DFT results

With r2SCAN+rVV10, we obtain for a supported Ru2 cluster on CH3-modified SiO2(101) (α-cristobalite phase, Si-CH3 density 4.9 nm⁻²) (lowest-energy structure lying parallel to the surface) (remark: its magnetic state differs between methods; the flat form isn't level) a shortest Ru-Ru distance within the cluster of 2.16 Å, a shortest distance to a surface H atom of 1.97 Å, a net Bader charge on the cluster of 0.07 e, a net Hirshfeld spin moment on the cluster of 2.1 μB and an adhesion energy against the free cluster frozen in this shape (positive if bound) of 0.47 eV. Calculations on a 5-atom Ru nanocluster on β-Si3N4(10-10) whose surface holds 4.5 NH2 and 4.5 NH per nm² (lowest-energy structure lying parallel to the surface) with r2SCAN+rVV10 (remark: may include a change of the surface itself; a lower flat form between the capping groups may have been missed; the flat form isn't level) yield a shortest Ru-Ru distance within the cluster of 2.23 Å, a shortest distance to a surface N atom of 2.25 Å, a net Bader charge on the cluster of -0.10 e, a net Hirshfeld spin moment on the cluster of 2.0 μB and an adhesion energy against the free cluster frozen in this shape (positive if bound) of 3.60 eV.